reaction Al(Me-amd)* → Al* + Me-amd* on Al-terminated θ-CuAl2(001) precovered with 8.2 N per nm², 1.46 nm² cell, Me-amd: N,N'-dimethylacetamidinate
functional: optB88-vdW//rev-vdW-DF2
remark: the same calculation in rev-vdW-DF2 missed its lab check on clean surfaces' barriers; the surface itself rearranges; the saddle has no imaginary mode on a rigid slab; the search may have missed a lower arrangement of the layer; may include a further rebuilding of the surface; the barrier may be too low, as DFT didn't follow the whole path; DFT didn't follow the whole path
activation energy from the adsorbed reactant: 0.96 eV

the reaction Si(CH3)(N(C(CH3)(NCH3))(CH3))* → SiN(C(CH3)(NCH3))(CH3)* + CH3* on Ru(0001)
functional: RPBE//rev-vdW-DF2
activation energy from the adsorbed reactant: 1.33 eV

AlI* dissociation to Al* and I* on the Mo(110) surface
functional: rev-vdW-DF2
remark: this method missed its lab check
activation energy from the adsorbed reactant: 0.01 eV
transition-state energy referenced to the vapor-phase reactant: -3.20 eV

surface reaction Mo(NH₃)F₅(ads) → MoF₅(ads) + NH₃(ads) on Mo/N-terminated β-Mo₂N(001)
functional: rev-vdW-DF2
remark: this method missed its lab check
activation energy from the adsorbed reactant: 0.06 eV